{"formula": "crystalline Hf3TaC4–a-HfO2 interface", "xc": "r2SCAN", "remark": "a learned potential made the glass", "work function of the parted electrode [eV]": 3.350, "unrelaxed work of separation [J/m²]": 1.969}
{"formula": "monolayer PtSe2 on TiN(110)", "xc": "r²SCAN+rVV10", "remark": "the sheet didn't stay whole", "unrelaxed work of separation [J/m²]": 1.565, "spacing [Å]": 2.486, "work function of the contact [eV]": 3.100, "change of vacuum level on adding the sheet [eV]": 1.711}
{"formula": "interface between a-Al0.7Mg0.3O1.35 and GaSb", "xc": "r²SCAN with hybrid band edges", "remark": "a learned potential made the glass; this method failed its lab check", "electron barrier [eV]": 2.167, "hole barrier [eV]": 4.273}
{"formula": "trigonal Ge2As2Te5 (0001) covered by monoclinic Nb2Se (001)", "xc": "r²SCAN+rVV10", "remark": "this method failed a lab check: work of separation", "work of separation [J/m²]": 0.62}